Crystal	System	Functional	Remark	Result
W(110) with a (2×1) overlayer of 0.5 ML O in threefold hollow sites	tricarbonyl(trimethylenemethane)ruthenium adsorbed on a full inhibitor layer of (dimethylamino)trimethylsilane (bound by SiMe3(NMe2) → SiC3H9* + C2H6N*; 1.2 per nm²), 1.70 nm² supercell	rev-vdW-DF2//r²SCAN+rVV10	not checked against measurements; the inhibitors move aside, over an unknown barrier	energy of molecular adsorption, with negative values meaning bound -0.45 eV
bare Cu(111)	reaction Ru(chd)(CO)3 → Ru(chd)(CO)2* + CO* (Ru(chd)(CO)3 = tricarbonyl(1,3-cyclohexadiene)ruthenium) at a full inhibitor layer of aniline (bound by aniline → C6H6N* + ½ H2; 5.4 per nm²), less one molecule per cell,, 1.48 nm² cell, gas at 10 Pa	transition-state theory on r²SCAN+rVV10	not checked against measurements; from a constrained structure, not a true saddle; with estimated vibrations	Arrhenius activation energy at 250 °C, relative to the adsorbed state 3.08 eV; log10 of the prefactor of the reaction from the adsorbed state in s⁻¹ at 250 °C 12.5; lg(k/s⁻¹) for the reaction starting from the adsorbed state, 250 °C -17.2; log10 of the reaction probability at 250 °C -31.4
amorphous HfO2 with 6.7 OH per 100 Å² of surface	reaction O-H* + HfCl4 → O-HfCl3* + HCl at a full inhibitor layer of CF3C2H4SH (bound by CF3C2H4SH + OH* → C3H4SF3* + H2O; 3.3 per nm²), less one molecule per cell,, 1.19 nm² supercell, gas pressure 10 Pa	transition-state theory on optB88-vdW//r²SCAN+rVV10	not checked against measurements; one patch of a glass that a learned potential made; with estimated vibrations	log10(r_net / s⁻¹) per site at 150 °C, competing reactions neglected 3.6; log10(r_net / s⁻¹) per site at 250 °C, competing reactions neglected 4.1; log10(r_net / s⁻¹) per site at 350 °C, competing reactions neglected 4.1
bare (0001) face of ruthenium	reaction [C4H9Si]H* + HfCl4 → [C4H9Si]HfCl3* + HCl at a full inhibitor layer of butylsilane (bound by SiH3(nBu) → SiC4H10* + H2; 6.3 per nm²), less one molecule per cell,, 1.57 nm² supercell	r²SCAN+rVV10	not checked against measurements; from a constrained structure, not a true saddle; the reference layer relaxed to a lower form; the top may be a constrained point on the way into the layer	ΔE_TS (vs. separated reactants) 2.21 eV
α-cristobalite SiO2(101) with 4.9 OCH3 per nm²	Mo(CO)6 adsorbed, 1.63 nm² cell	optB88-vdW//r²SCAN+rVV10	not checked against measurements; a lower, reacted state exists	energy of molecular adsorption, with negative values meaning bound -0.65 eV
bare TiN(100) slab	reaction [C4H9S]* + CCTBA → [C4H9S]Co2(CO)5(C6H10)* + CO (CCTBA = dicobalt hexacarbonyl tert-butylacetylene) at a full inhibitor layer of butanethiol (bound by BuSH → C4H9S* + ½ H2; 5.6 per nm²), less one molecule per cell,, 1.78 nm² supercell	optB88-vdW//r²SCAN+rVV10	not checked against measurements; a structure isn't fully relaxed; from a constrained structure, not a true saddle; its electronic state is in doubt; the reference layer relaxed to a lower form	activation energy E_a referenced to the adsorbed state 4.51 eV